According to DFT (PBEsol), LiLuC2O6 in R-3 has a static dielectric constant of 11.7. At the DFT (PBEsol) level, InVO4 in Cmcm (+0.75% biaxial strain in the (100) plane) shows a static dielectric constant of 9.4. According to r2SCAN+D3(BJ)-ATM, barium chloride (BaCl$_2$) in P$\bar{6}$2m has a static dielectric constant of 10.1. In the lab, BaCl2 (Pnma) shows a static permittivity of 11.4 (293 K, anhydrous, at 60 MHz). According to r2SCAN meta-GGA, ZnAl$_2$SeS$_3$ in Cm has a static dielectric constant of 7.9.